WC gives TiCuFeAl (space group No. 216) a density of states within about 0.2 eV of the Fermi level of 0.792 states/eV per atom and a mean Fermi velocity of 3.206 10⁵ m/s.